Formula, Space group, System, Functional, Remark, Result, experimental value
Sc6IrRh3Sn2, I4mm, -, DFT-r2SCAN, -, volume 18.8 Å³/atom, -
(101) tetragonal Mn-Fe-Co compound Mn2Fe2Co3 surface, I4/mmm, t_film = 8.2 Å, DFT-PBEsol, doubtful, work function 4.23 eV, -
orthorhombic K2NaI3 (potassium sodium iodide), Immm, "(100) surface plane, t_film = 9.5 Å", DFT-HSE06, -, electron affinity 1.83 eV, -
monoclinic Na2TlInS4 (sodium thallium indium sulfide), P2/m, "neutral missing sodium atom (VNa) (site 2 of 2), pure-element reservoirs, 32-atom supercell", DFT-PBEsol, -, defect formation energy 3.09 eV, -
monoclinic BeZnS2 (beryllium zinc sulfide), Cm, "(010) surface plane, t_film = 5.4 Å", BEEF-vdW, -, theoretical smallest direct gap 2.747 eV, -
trigonal Sn3Ge2Si7, P3m1, "gallium-for-tin substitution (GaSn) (site 3 of 3), 1-in-9 replacement", DFT-HSE06, -, theoretical widest gap near the Fermi level 0.573 eV; theoretical gap between filled and empty levels 0.000 eV, -
Co2Ni, I4/mmm, -, PET-OMat-S (machine-learned potential), -, shear modulus (Hill average) 95.38 GPa; Young's modulus (Hill average) 241.9 GPa; elastic constant C11 336.6 GPa; elastic constant C12 53.70 GPa; elastic constant C13 135.0 GPa; elastic constant C33 245.1 GPa, -
tetragonal Hf2Ge (hafnium germanide), I4/mcm, "niobium-for-hafnium substitution (NbHf), 1-in-16 replacement", HSE12s, -, density of states within about 0.4 eV of the Fermi level 0.306 states/eV per atom, -
monoclinic Hf2V2C3 (hafnium vanadium carbide), C2/m, -, SevenNet-l3i5 (machine-learned potential), -, energy of formation -0.75 eV/atom, -
Mn6FeCo3Ge6, P312, -, DFT-PBEsol, -, density of states within about 0.4 eV of the Fermi level 0.881 states/eV per atom; spin polarisation near the Fermi level -36.72 %; largest spin moment on one atom 2.827 μB; energy of mixing from Mn3Fe2Ge3 and Mn3Co2Ge3 in the P63/mcm structure 8.385 meV/atom, -
gamma-CuTi-type TiAg, -, -, DFT-PBEsol, -, density of states within about 0.4 eV of the Fermi level 0.574 states/eV per atom, -
orthorhombic AgRhGeS4, Imma, "antimony-for-sulfur substitution (SbS) (next to 1 Ag, 1 Ge and 2 Rh), 1-in-16 replacement", DFT-r2SCAN, doubtful, net spin moment of the cell 0.224 μB; largest spin moment on one atom 0.031 μB, -
(100) tetragonal Ba-Ir-Ga-Sn compound BaIr2GaSn surface, P4/nmm, t_film = 4.4 Å, r2SCAN+SOC, doubtful, work function 2.86 eV, -
HfZr2Se2Te4, Cm, -, rVV10, -, bulk modulus 29 GPa, -
La2Ru3Co, R-3m, "neutral Ru-on-La antisite, 24-atom cell", PBEsol+DMFT, -, largest lasting moment of a d shell in the paramagnet 0.748 μB; largest instantaneous moment of a d shell 1.669 μB, -
(100) tetragonal Mg-Sn compound Mg7Sn surface, I4/mmm, t_film = 8.9 Å, DFT-PBEsol, doubtful, density of states within about 0.2 eV of the Fermi level 0.441 states/eV per atom, -
tetragonal Hf5BN4, I4/m, "selenium-for-nitrogen substitution (SeN), 1-in-12 replacement", BLYP, doubtful: it includes the strain energy of another functional's geometry, substitution energy 4.43 eV, -
tetragonal La2O (lanthanum oxide), P4/mmm, "(110) surface plane, t_film = 10.2 Å", DFT-PBEsol, -, surface energy 0.80 J/m2, -
(110) monoclinic Cu2Ge3O8 surface, C2/m, t_film = 9.7 Å, r2SCAN+D3(BJ)-ATM, not the ground state, ionization energy 6.65 eV, -
Sc2Se2Te, Immm, "Sb substituting for Te, 1 in 9", PET-OMat-S (machine-learned potential), -, substitution energy 1.55 eV, -
orthorhombic BaV2O6 (barium vanadium oxide), C222, -, TASK, -, theoretical widest gap near the Fermi level 3.674 eV; theoretical gap between filled and empty levels 3.674 eV, -
tetragonal Np-Pd-In compound Np2Pd2In, P4/mbm, "cadmium-for-indium substitution (CdIn), 1-in-6 replacement", DFT-PBEsol, not the ground state, substitution energy 0.51 eV, -
(100) monoclinic CdSbSe2I surface, C2/m, t_film = 13.5 Å, MGGAC, -, electron affinity 4.75 eV, -
tetragonal TiCuSb (titanium copper antimonide), I4/mmm, "neutral missing copper atom (VCu), pure-element reservoirs, 30-atom supercell", DFT (LDA), doubtful: it includes the strain energy of another functional's geometry, defect formation energy 0.46 eV, -
trigonal TlNO2, P3121, -, vdW-DF, -, energy of formation -0.58 eV/atom, "TlNO2 (cubic, Pm-3m): formation enthalpy -0.368 eV/atom (298 K)"
(100) orthorhombic ordered Hg0.4Zn0.6Se surface, Imm2, t_film = 4.1 Å, HISS, -, theoretical band gap 2.96 eV, -
tetragonal KAgF4 (potassium silver fluoride), I4/mcm, "oxygen-for-fluorine substitution (OF), x_O = 12.5%", DFT-HSE06, -, lattice constant a 6.067 Å; lattice constant c 11.51 Å; mean distance from the doped site to its nearest neighbour 1.884 Å; change in volume per atom 1.785 %, -
Sr2Ag2Ge, C2/c, -, DFT-PBEsol, -, density of states within about 0.2 eV of the Fermi level 0.261 states/eV per atom, -
(100) tetragonal CsRbH2Cl4 surface, I422, t_film = 3.6 Å, SG4, -, ionization energy 6.70 eV, -
monoclinic MgCd3Zn2O6 (magnesium cadmium zinc oxide), Pm, "iron-for-zinc substitution (FeZn) (site 1 of 2), 1-in-4 replacement", PBEsol+DMFT, -, largest lasting moment of a d shell in the paramagnet 4.763 μB; largest instantaneous moment of a d shell 4.786 μB, -
monoclinic Cu5Ge (copper germanide), C2/m, "(100) surface plane, t_film = 7.6 Å", DFT-HSE06, -, work function 4.05 eV, -
cubic Sc2CrH6 (scandium chromium hydride), Fm-3m, "neutral missing hydrogen atom (VH), 36-atom simulation cell", DFT-r2SCAN, -, net spin moment of the cell 1 μB, -